First-principles data

[r2SCAN+SOC] Ca-Y compound CaY8 [I4/mmm]: density of states N(E) averaged over approximately E_F ± 0.2 eV = 1.744 states/eV per atom
[PET-MAD-S 1.6 (machine-learned potential)] Ag-Al compound Ag4Al3 [R3]: elastic stiffness constant C44 = 23.84 GPa, VRH Poisson's ratio = 0.384, longitudinal acoustic velocity (polycrystalline average) = 4.023 km s⁻¹, S-wave velocity of the polycrystalline material = 1.747 km s⁻¹, Debye temperature from elastic constants = 230.8 K
[GGA-PBEsol] Mg2TiIr5B2 (magnesium titanium iridium boride) [P4/mbm], zirconium-on-titanium substitution (Zr(Ti)), 1 in 4 (remark: doubtful): density of states N(E) averaged over approximately E_F ± 0.4 eV = 0.234 states/eV per atom
[HISS] Fe-Pt-Pd compound Fe5PtPd4 [P4/mmm], (110) slab, 7.6 Å film: calculated bandgap = 0.00 eV
[r2SCAN-L] Au-Cu compound Au5Cu [P-62m], silver-on-gold substitution (Ag(Au)) (next to 9 Au and 3 Cu), 1 in 30 (remark: doubtful: it includes the strain energy of another functional's geometry): substitution energy = -0.09 eV
[HISS+SOC] Cd5S2SeTe2 [Cm], (010) surface, 6.5 Å film: electron affinity (EA) = 3.60 eV
[r2SCAN+rVV10] CuInGeO4 [Cc], chromium-on-germanium substitution (Cr(Ge)), 1 in 4 (remark: doubtful: differences from other cells or methods may come from unequal k-meshes, smearings or other settings): maximum spin magnetic moment on a single atom = 1.673 μB
[GGA-PBEsol] Y-Cu-Al-Ga compound Y2Cu4Al3Ga [Amm2]: mass density = 5.721 g/cm^3, ⟨d_NN⟩ = 2.543 Å, unit cell dimension a = 5.753 Å, length of lattice vector b = 6.036 Å, c lattice constant = 9.740 Å, mean nearest-neighbour (NN) distance of gallium for a coordination number of 5 = 2.421 Å